| Formula | Method | Remark | Thermochemical threshold energy at 0 K [eV] |
|---|---|---|---|
| Cl atom elimination from SnCl2(OH)2 upon gas-phase electron capture to leave the SnCl(OH)2⁻ anion | r2SCAN-D4//ωB97X-D3(BJ) | not checked against measurements | 0.28 |
| EI fragmentation pathway LuCl + e⁻ → Lu⁺ + Cl + 2e⁻ (gas phase) | r2SCAN-D4//ωB97X-D3(BJ) | not checked against measurements | 11.37 |